Computed values

MgZnO₂ (P4̄m2), +2% uniaxial strain along [001] by DFT-r2SCAN → average transverse strain -0.824 %
Ta3In (P4/mmm), +0.8% uniaxial strain along [001] by DFT-r2SCAN → average transverse strain -0.240 %
SiGe4C (P3m1), +2.25% uniaxial strain along [1-100] by DFT-r2SCAN → average transverse strain -0.482 %
LuScB₂O₆ (R3̄), +0.5% uniaxial strain along [0001] by DFT-HSE06 → average transverse strain -0.120 %
RhPdZnAl (P4mm), +3% uniaxial strain along [110] by DFT-r2SCAN → average transverse strain -0.801 %
BeHg₃TeS₃ (R3m), -1.6% uniaxial strain along [1-100] by DFT-HSE06 → average transverse strain 0.520 %
InAlN2 (I-42d), -0.5% uniaxial strain along [001] by DFT-r2SCAN → average transverse strain 0.181 %
Y6BiO12 (R-3), -0.8% uniaxial strain along [0001] by DFT-r2SCAN → average transverse strain 0.210 %
Cu₂Ga₃ (P3̄m1), +0.75% uniaxial strain along [0001] by DFT-r2SCAN → average transverse strain -0.212 %
LaScIn₂O₆ (R3̄), +1.6% uniaxial strain along [11-20] by DFT-r2SCAN → average transverse strain -0.475 %
Hf₂PtS₆ (P3̄m1), -2% uniaxial strain along [11-20] by HSE06+D3 → average transverse strain 0.466 %
2H-niobium disulfide, +3% uniaxial strain along [11-20] by r²SCAN+D3(BJ) → average transverse strain -0.727 %